Computed values

unsupported (001) nanosheet comprising 6 cationic layers of m-Hf0.5Zr0.5O2 (P21/c), Hf and Zr in alternate planes, with 3 H2O taken up on each face per 27 Å² cell by r²SCAN+rVV10 (remark: not checked against measurements; some molecules are loosely bound and turn easily; sensitive to the arrangement of H) => mean Bader charge of H2O bound to no cations (at the face with the higher vacuum level) 0.00 e, atoms-in-molecules (AIM) charge averaged over H2O species bonded to 1 cation on the face with the higher-lying vacuum level 0.00 e